Computed values

[r2SCAN meta-GGA] monoclinic Na2Ba2B10O17(OH)2 (C2, No. 5), (201) surface, top layer a half layer of Na2O2, then B, from the bulk band edges: E_vac − E_VBM = 6.3 eV
[r2SCAN meta-GGA] LaOS (Cmce), (311) surface, ending in O2S over La4S2, from the bulk band edges: EA = 2.6 eV
[r²SCAN with HSE06 band edges] triclinic Sr2CrN3 (P-1, No. 2), Si-for-N substitution, 2i Wyckoff site with reduced coordinates (0.31, 0.92, 0.49): ZPL energy for hole capture by the -1 charge state = 1.23 eV, dFC (hole capture, initial charge state -1) = 0.32 eV, mean energy of the phonons coupled to hole capture by a centre of charge -1 = 64 meV, lower bound on the HR factor for hole capture at charge -1 = 5.0, classical barrier ΔEb for non-radiative hole capture in the -1 charge state = 0.64 eV, luminescence band maximum for radiative capture of a hole by the defect with charge -1 = 0.91 eV
[r2SCAN meta-GGA] AuCu3-type ScIn3, (100) surface, top layer ScIn, then 2 In: E_vac − EF = 3.7 eV
[HSE06 hybrid DFT] diamond-cubic Ge, H interstitial adjacent to As at a substitutional site: net magnetic moment of the defect with charge 0 = 0 μB
[r2SCAN meta-GGA] orthorhombic SrV3O9 (C2221, No. 20), (010) surface, top layer 2 O, then 2 V: surface energy = 0.2 J/m^2
[HSE06 hybrid DFT] 4H-SiC, Mg-for-Si substitution adjacent to a F-for-C substitution: E(1+/1−) - E_VBM = 1.90 eV, E_CBM - E(1+/1−) = 1.24 eV
[r²SCAN with HSE06 band edges] Sr3Ga2O6 (I4/mmm), Li on Sr's site, site 4e at 0 0 0.18 (remark: further charges may be stable): photoluminescence linewidth at 300 K for recombination of a conduction-band electron with the defect in charge state 0 = 0.58 eV
[CCSD(T) embedded in RPA+] ordered zinc-blende In0.5Ga0.5As, H_i diffusion, q = +1 (remark: The program warned of gap_may_close; The region's orbitals weren't clearly set apart from the rest in both structures, so the two regions may not be alike): ΔEm ([0 1 0] direction) = 0.74 eV
[r²SCAN with HSE06 band edges] rhombohedral Mg3V2O8 (R-3m, No. 166), F-for-O substitution, 18h site at (0.15, 0.85, 0.58), under the most favorable growth conditions for the defect: formation energy with the Fermi level at midgap = 0.49 eV
[r²SCAN+rVV10 with HSE06 band edges] trigonal AlSiSe3 (P-31m, No. 162), F-for-Se substitution, defect formation energy minimized over growth conditions (remark: further charges may be stable): formation energy (charge +1, Fermi level at VBM) = 0.46 eV, formation energy (charge 0, Fermi level at VBM) = 1.86 eV, formation energy (charge -1, Fermi level at VBM) = 3.15 eV
[r²SCAN with HSE06 band edges] monoclinic Mg5CdO6 (C2/m, No. 12), F-for-O substitution, 8j site at (0.24, 0.18, 0.24) (remark: further charges may be stable): number of unpaired electrons per defect of charge +1 = 0.00, number of unpaired electrons per defect of charge 0 = 1